Calculated properties

Within DFT (r2SCAN), Fe2Ni8Pd (C2/m, no. 12) is found to have a Fe local moment of 3.10 μ_B and a Pd local moment of 0.24 μ_B.

CrSnV3Te8 (R3m, no. 160) was studied in r2SCAN+rVV10, where its Cr local moment equals 3.18 μ_B, its Sn local moment equals 0.03 μ_B and its V local moment equals 2.00 μ_B.

Sc4InSbO (Cmcm, no. 63) was studied in DFT (r2SCAN), where its In local moment equals -0.04 μ_B and its Sb local moment equals -0.03 μ_B.

BaCu2InS4 (I-42m, no. 121) was studied in DFT (r2SCAN), where its Cu local moment equals 0.14 μ_B and its S local moment equals 0.04 μ_B.

BaMnAm2S5 (I4/mcm, no. 140) was studied in DFT (r2SCAN), where its Mn local moment equals 3.82 μ_B and its Am local moment equals 6.01 μ_B.

Within r2SCAN+U, NiTi4(PO4)6 (R-3) is found to have a Ni local moment of 1.76 μ_B.

Within DFT (r2SCAN), EuMo2Ge2N (P4/mmm, no. 123) is found to have a Eu local moment of 6.67 μ_B and a Mo local moment of -0.12 μ_B.

Within DFT (r2SCAN), CaMgIr4 (F-43m, no. 216) is found to have an Ir local moment of 0.24 μ_B.

FeCrO2Cl2 (Pmm2) was studied in r2SCAN+U+rVV10, where its Cr local moment equals 2.45 μ_B.

TiPdAs (Pnma) was studied in DFT (r2SCAN), where its Ti local moment equals 0.74 μ_B, its Pd local moment equals 0.05 μ_B and its As local moment equals -0.04 μ_B.

Within r2SCAN+U, AgCu2GeF8 (P-1, no. 2) is found to have a Cu local moment of 0.41 μ_B.

Within DFT (r2SCAN), Ni5PdS8 (F-43m, no. 216) is found to have a Pd local moment of -0.11 μ_B.

Within DFT (r2SCAN), SrAgCrSe3 (P21/m) is found to have a Cr local moment of 2.98 μ_B.

NaCu3VS4 (P-43m) was studied in DFT (r2SCAN), where its V local moment equals 0.89 μ_B.

MnFeCoSb (F-43m, no. 216) was studied in DFT (r2SCAN), where its Mn local moment equals 3.30 μ_B, its Fe local moment equals 0.90 μ_B and its Co local moment equals 1.06 μ_B.

Na3LaU2S6 (C2/m, no. 12) was studied in DFT (r2SCAN), where its La local moment equals 0.06 μ_B and its U local moment equals 2.57 μ_B.